trigonal Cr₃TiC₂Si₂ in P3m1, No. 156 by PBEsol+DMFT => largest local d moment surviving at long times in the paramagnet 0.604 μB, largest unscreened (instantaneous) d-shell local moment 1.991 μB
tetragonal AlGa₂NP₂ in I4̄m2, No. 119, (100) surface plane, 5.5 Å film by AM05 => VBM depth below vacuum 4.88 eV
orthorhombic SnGeSi₁₀ in Pmm2, No. 25, P_Si defect (site 8 of 10), 1 in 20 by r²SCAN (remark: doubtful) => net magnetic moment of the simulation cell (spin only) 0.132 μB, highest spin magnetic moment among all atomic sites 0.017 μB
trigonal TiZr₅N₆ in P3̄m1, No. 164, neutral Vac_N defect (site 1 of 3), 36-atom cell by GGA-PBEsol => electronic density of states near the Fermi level (within about 0.4 eV) 0.355 states/eV per atom